Simulation summary

optB88-vdW gives LaRu₁₂B₆ (R3̄m, rhombohedral) an average DOS within approximately ±0.4 eV of the Fermi level of 0.743 states/eV per atom.

optB88-vdW gives Ba₂CoPtN (P4/mmm, tetragonal) (under 4 GPa) an average DOS within approximately ±0.4 eV of the Fermi level of 0.449 states/eV per atom and a maximum local spin moment of 0.861 μB.

r2SCAN predicts that ordered Cu₂Sn₀.₅Ge₀.₅Te₃ (Cm, monoclinic) (uniaxially strained by -1% along [010]) has an average DOS within approximately ±0.4 eV of the Fermi level of 0.185 states/eV per atom, an energy relative to the unstrained structure of 0.666 meV atom⁻¹ and a uniaxial tensile stress (negative in compression) of -0.716 GPa.

r2SCAN gives Sb₃Se₄ (P6₃/m, hexagonal) an average DOS within approximately ±0.4 eV of the Fermi level of 0.417 states/eV per atom.